Calculated properties

When the reaction NH2* + H2O → OH* + NH3 (surface group's replacement) on amorphous Si2N2O with 1.7 NH2, 3.4 OH and 3.4 NH per nm² (1.18 nm² supercell) is calculated with r2SCAN+rVV10 (remark: one patch of a glass that a learned potential made), the Hirshfeld (stockholder) charge of the reacting N atom in the transition structure is -0.20 e, the Hirshfeld (stockholder) charge of the reacting O atom in the transition structure is -0.26 e and the Hirshfeld (stockholder) charge of the reacting H atom in the transition structure is 0.10 e.